We ran r2SCAN+rVV10 with HSE06 band edges on hexagonal LaSeF(101̄0) covered by tetragonal WSi₂(101) (remark: this method failed a lab check: a barrier's change between two metals on one substrate) and found that its electron barrier is 0.66 eV and its hole barrier is 1.79 eV. We ran r2SCAN+rVV10 with HSE06 band edges on olivine-type Ca₂GeO₄(010) covered by pyrite CoS₂(100) (remark: this method failed a lab check: a barrier's change between two metals on one substrate) and found that its electron barrier is 2.53 eV and its hole barrier is 2.92 eV. We ran r2SCAN with hybrid band edges on an a-Al₀.₇Zr₀.₃O₁.₄₁N₀.₁₆/GaN gate stack (remark: a learned potential made the glass) and found that its hole barrier is 0.748 eV. When YLuO₃/KTaO₃ on KTaO₃(001) is calculated with a dielectric-dependent hybrid + SOC (remark: this method failed a lab check: barrier for electrons), the electron barrier from the first layer into the second is -2.956 eV. When ZrSeS/GeSe bilayer is calculated with r2SCAN+rVV10 with HSE06 band edges (remark: unreliable, as it has next to no gap; this method failed a lab check: barrier for holes), the hole barrier from the lower sheet into the upper is 1.022 eV. When Mo2S3 on In2AsP(001) is calculated with r²SCAN, the interface energy is 0.48 J/m². When a crystalline NbTaN₂ gate on a-ZrO₂, with 2 O/nm² at the interface is calculated with r²SCAN (remark: a learned potential made the glass; this method failed its lab check), the effective work function is 4.073 eV. When rhombohedral CdCN₂(011̄2)/olivine-type Ca₂GeO₄(100) is calculated with r2SCAN+rVV10, the work of separation is 0.92 J/m², the shortest distance across is 2.45 Å and the interface dipole is 2.12 eV.